With r2SCAN+rVV10, we obtain for a top Zn atom (originally bonded to 4 Cl) carrying 1 CH3 (the surface has 1 Cl fewer) on (100)-oriented δ-ZnCl2 surface (surface area of 1.82 nm² per cell) (remark: a state may be metastable) a QTAIM charge of the Zn atom of 1.11 e, a total ligand charge by Bader partitioning of -0.36 e, an outward displacement of the Zn atom of 0.16 Å, a shortest surface bond of the Zn atom of 2.31 Å and a number of surface atoms still bonded to the Zn atom of 3.
With HSE06, we obtain for BaCu6As2 [P4/mmm] (r2SCAN-relaxed structure) a resistivity–mean free path product for transport along a, constant-λ approximation of 19.9 ×10⁻¹⁶ Ω m², a ρ₀λ product along c (constant mean free path approximation) of 25.9 ×10⁻¹⁶ Ω m² and a constant-mean-free-path ρλ (harmonic mean over the three principal axes) of 21.6 ×10⁻¹⁶ Ω m².
With HSE06 (partly with r2SCAN force constants) + T-matrix and Boltzmann transport, we obtain for Si on the B site in cubic BAs [F-43m] (q = +1, no scattering by free electrons or holes) (remark: the same calculation in r2SCAN missed its lab check on dopants that give free carriers) a critical defect density nc for a 10% loss of lattice thermal conductivity (LTC) at room temperature of 1e+18 cm^-3 and a critical defect density nc for a 50% loss of lattice thermal conductivity (LTC) at room temperature of 1.3e+19 cm^-3.
With r2SCAN-D4//ωB97X-D3(BJ), we obtain for the reaction Ir(O)H2(g) → Ir(O)H(g) + H(g) (remark: not checked against measurements) a bond dissociation energy D_0 of 2.93 eV.
With PBEsol, we obtain for randomly placed Cl atoms on C sites in WC [P-6m2] (2.9 per 100 lattice sites, or 6% of the C sites) an RMS atomic displacement from lattice sites of 0.05 Å and a largest principal strain against the perfect crystal at equal volume (in any cell, uncertain by up to 2 points) of 0.1 %.
Calculations on Zn/Ta co-substituted wurtzite AlN with cation-site fractions of 33.3% Zn and 16.7% Ta (stress-free, one Al24Zn16Ta8N48 SQS, most favourable unconstrained ferroelectric reversal path identified in a cell of 48 f.u.) with HSE06 on r2SCAN+rVV10 geometries yield a calculated VBM–CBM gap (at the transition state) of 2.46 eV.
With PBEsol, we obtain for the band of the antisymmetric N-H stretch of weakly hydrogen-bonded NH2 bonded to Si (7 modes per cell) at the reacting site before the step N-H* + MoF6 → N-MoF5* + HF on β-phase Si3N4 (0001) surface with areal densities of 6.0 NH2/nm² and 6.0 NH/nm² (in-plane cell area of 1.5 nm²) an average bond length for the stretching mode of 1.023 Å.
Calculations on an F atom (bonded to Si of the surface) of reacted GeF4 (split into F3GeHO (with OH from the slab, with no bond to the surface) and F (on Si)) on silanol-terminated SiO2 (α-cristobalite, (101) face) with 4.9 single ≡Si–OH sites per nm² (adsorbed at a surface density of 0.61 × 10¹⁴ per cm²) with r2SCAN ΔSCF on r2SCAN+rVV10 geometries (remark: not checked against measurements; other products may be lower) yield a F 1s core-electron binding energy shift (ΔCEBE) relative to F bound to Ge in an isolated GeF4 molecule of -1.28 eV, a F 1s BE shift, initial-state part (reference: F bonded to Ge in gas-phase GeF4) of -0.54 eV and a F 1s core-level shift minus its initial-state part, relative to F bonded to Ge in gas-phase GeF4 of -0.74 eV.